Simulation summary

| formula | space group | case | method | substitution energy [eV] |
|---|---|---|---|---|
| TiTaNbC₃ | P3m1 | vanadium substitutional on Ta, 1-in-4 replacement | r²SCAN | 0.65 |